| compound | space group | case | theory | computed smallest direct gap [eV] |
|---|---|---|---|---|
| FrNa₂AsS₄ | No. 121 | (100) in-plane biaxial strain of +2.25% | r²SCANh | 3.225 |